the coincidence interface of B20 CoSi(001) with N-terminated TiN(111), matched at 6:15 surface cells, rotated by 0°, TiN strained by 1.5% and -2.4%
functional: r2SCAN+rVV10
remark: not checked against measurements; an idealized interface; the interface was relaxed in a higher electronic state; its electronic or magnetic state is unsure
W<sub>cl</sub> inside CoSi (interfacial CoSi layer stays attached): 3.92 J/m²

a-Si<sub>3</sub>N<sub>4</sub> with 4.3 NH<sub>2</sub>/nm² and 4.3 NH/nm², etch step (*N)3SiF + HF(g) + H2O(g) → (*N)2SiF2 + *NH + H2O(g) (HF breaking the Si-N back bond, with H2O as the proton's relay), fourfold-coordinated Si, initially 1.61 Å from F and 1.74/1.74/1.75 Å from its N neighbors, 1.74 Å bond dissociates, 1.16 nm² simulation cell
functional: HSE06-D3(BJ)//r2SCAN+rVV10 with a ωB97M-V cluster correction
remark: not checked against measurements; one patch of a glass that a learned potential made; one site of one small amorphous model; the surface is metastable, as it has a lower form
coadsorption energy E<sub>coads</sub> of both reactant molecules (negative = bound): -1.18 eV

In-Ga-Zn oxide (amorphous, 10:1:1 metal atomic ratio), Ga atom (bonded to 4 O; 3.94 Å from the defect) at interstitial H (charge +1; as a hydroxyl; nearest metals In at 2.5 Å, In at 2.7 Å, Ga at 2.7 Å, In at 2.8 Å and In at 2.9 Å)
functional: r2SCAN meta-GGA
remark: not checked against measurements; a learned potential made the glass; includes a lasting rearrangement of the glass; without the cell's charged background, about 0.2 eV higher per unit of positive charge; with the core hole its sign may differ
Ga 1s XPS binding energy shift (initial-state approximation) referenced to the mean of all Ga sites in the defect-free film: -0.11 eV
initial-state ΔBE(Ga 1s) vs. the same atom without the defect: 0.10 eV

a Ga dangling bond (backed by two As and one O) with Mg in place of the Ga near the interface of Al2O3 on Ga-terminated GaAs(001), 0.7 Å into the GaAs from interface 1, the upper cation-terminated (001) face of GaAs against Al2O3
functional: r2SCAN meta-GGA
remark: one site in one model; the defect moves or rebonds away from this site; not checked against measurements
passivation reaction energy (negative if exothermic) exchanging atoms with hcp Mg and α-Ga (Fermi level at mid-gap of GaAs): -1.97 eV

diamond (carbon), point defect Cl<sub>C</sub>, charge state -1, 2 unpaired electrons, free-carrier scattering neglected, defect concentration 1 × 10²⁰ cm⁻³
functional: PBEsol (partly with r2SCAN force constants) + T-matrix and Boltzmann transport
remark: the same calculation in r2SCAN missed its lab check on dopants that give free carriers; leaves out scattering by the defect's spin or reorientation; from a small supercell, whose images affect the defect strongly; the force constants are rough
reduction in lattice thermal conductivity at 300 K: 77 %
thermal resistivity increment ΔW (300 K): 1.4 m K/kW

PF<sub>3</sub> overlayer on NiSi(010) (mixed Ni/Si termination, b < a < c), in-plane cell area 1.16 nm²
functional: optB88-vdW//rev-vdW-DF2
remark: not checked against measurements; the surface itself rearranges; at best metastable in rev-vdW-DF2; a forced packing, past saturation
average E<sub>ads</sub> at 6.9 adsorbates/nm², negative for exothermic adsorption: -0.40 eV

aqueous cleavage of the Si-Si bond of Si(AsH2)(SiH3)(OH)-SiH3 (a cluster model of silicon with arsenic) by HF2⁻, 3 additional explicit H₂O, etchant at 1 mol L⁻¹, associative reaction path
functional: ωB97M-V/SMD//B3LYP-D4
remark: this method missed its lab check; the change with temperature is unreliable
Gibbs free energy barrier at 80 °C (largest rise from the reactants or any preceding minimum): 82.6 kJ/mol
log10 of the pseudo-first-order Eyring rate constant per bond in s⁻¹ at 80 °C and 1 mol/L etchant: 0.7

intermediate in the aqueous cleavage of the Si-N bond of Si(OH)3-NH2 (a cluster model of silicon nitride) by H2F3⁻, 3 further explicit waters, etchant at 1 mol/L, associative path; at this point: adduct
functional: B3LYP-D4/C-PCM
length of the Si–N bond to the leaving group: 1.960 Å
Si–F distance to the incoming group: 1.725 Å
angle of the new bond relative to the bond to the leaving group: 178 degrees